Computed values

Compound & Symmetry & Case & Method & Electron work function [eV] \\
\hline
Ti₅V₄C₆ & C2/m & (201) face & DFT (r2SCAN) & 4.24 \\
MnFe₄Ga & P1̄ & (111̄) face & DFT (r2SCAN) & 4.15 \\
Fe₂Pd₅ & C2/c & (010) face & DFT (r2SCAN) & 4.71 \\
U₂GeSe & C2/c & (001) face & r2SCAN+D4 & 3.33 \\
Zr₅Pt₂In₄ & Pnma & (310) face & DFT (r2SCAN) & 4.05 \\
ZrTiSi & I4/mmm & (114) surface & DFT (PBEsol) & 3.93 \\
Sr₃Ca₃RhPd₂ & Pnma & (010) face & DFT (r2SCAN) & 2.70 \\
BaCaNi₃Ge₂ & Pmma & (001) face, no spin & DFT (r2SCAN) & 2.16 \\
L12 Cu3Ag & Pm-3m & (110) surface & r2SCAN+rVV10 & 4.52 \\
Zr₁₅Ag₂Hg₂Sb & R3̄c & (011̄2) face & r2SCAN+rVV10 & 3.67 \\
Co₂GaGe₂ & P3̄m1 & (0001) face, no spin & DFT (PBEsol) & 4.74 \\
Tm₅Ru₂ & C2/c & (100) face & DFT (r2SCAN) & 2.60 \\
TiRe2FeAl2 & C2/m & (001) surface & DFT (r2SCAN) & 4.55 \\
Y₂CuAl₃ & P6₃/mmc & (101̄0) face & DFT (r2SCAN) & 3.17 \\
pyrite-type PtBi2 & Pa-3 & (100) surface & r2SCAN+rVV10 & 4.31 \\
SnTe₃ & R3̄m & (101̄7) face & DFT (r2SCAN) & 4.45 \\